Simulation summary

- F-terminated α-cristobalite SiO2(101) (4.9 F/nm²), C atom (in CF2; bonded to 2 F, and to F and Si of the surface) of reacted CF2 (turned into CF3 (with F from the slab, on Si)), θ = 0.61 nm⁻²: HSE06 ΔSCF on r2SCAN+rVV10 geometries (remark: not checked against measurements; other products may be lower) C 1s binding energy shift relative to C bonded to 2 F in gas-phase CF2 -0.73 eV
- monoclinic hafnia in P21/c, substitutional W impurity at the Hf site neighboring a substitutional C impurity at the O site, charge +2, on the O site with 3 Hf at 2.04 to 2.14 Å, atom: C with 1 O at 1.48 Å, 1 W at 1.88 Å and 1 Hf at 2.33 Å, part of the defect: HSE06 ΔSCF on r2SCAN geometries (remark: such values missed their lab check) C 1s XPS chemical shift vs. interstitial C (q = +4) -7.68 eV